| compound | theory | adatom–Se bond length (shortest) at the lowest-barrier diffusion transition state [Å] | vertical distance above the clean surface's outermost atom at the saddle of the minimum-barrier hop [Å] | Bader charge at the transition state of the lowest-barrier hop [e] | magnitude of the Hirshfeld atomic spin population N↑ − N↓ of the adatom at the easiest hop's saddle point [μ_B] |
|---|---|---|---|---|---|
| single Au adatom on monolayer WSe2 under 1.5% of biaxial tension | r²SCAN+rVV10 | 2.47 | 2.37 | -0.16 | 0.66 |